1. β-Si3N4 in P63/m, Pd on Si's site, charge +1, spin 1/2, about Cs symmetry, nucleus: Si with 4 N at 1.72 to 1.73 Å, 3.15 Å from the atom with the most spin, mean of 2 alike: PBEsol on HSE06 geometries (remark: the isotropic part lacks core polarization) ²⁹Si isotropic hyperfine coupling constant -10.5 MHz, ²⁹Si anisotropic HFCC A_aniso (A∥ = A_iso + 2A_aniso) -1.13 MHz
2. 4H-SiC in P63mc, F on C's site next to vanadium (V, which isn't a vacancy) on Si's site, 4H polytype, charge 0, spin 1, on the hexagonal site of Si and the quasi-cubic site of C, about Cs symmetry, nucleus: Si with 4 C at 1.87 to 1.90 Å, 3.16 Å from the atom with the most spin, mean of 2 alike: DD-PBE0 on HSE06 geometries (remark: the isotropic part lacks core polarization) ²⁹Si isotropic hyperfine coupling constant -9.21 MHz, ²⁹Si anisotropic HFCC A_aniso (A∥ = A_iso + 2A_aniso) -0.65 MHz
3. Si, gold–tin defect pair (Au_{Si}–Sn_{Si}), charge 0, spin 1/2, about Cs symmetry, nucleus: Si with 4 Si at 2.36 Å, 3.82 Å from the atom with the most spin, mean of 2 alike: PBEsol on HSE06 geometries (remark: the isotropic part lacks core polarization) ²⁹Si isotropic hyperfine coupling constant -20.2 MHz, ²⁹Si anisotropic HFCC A_aniso (A∥ = A_iso + 2A_aniso) -3.92 MHz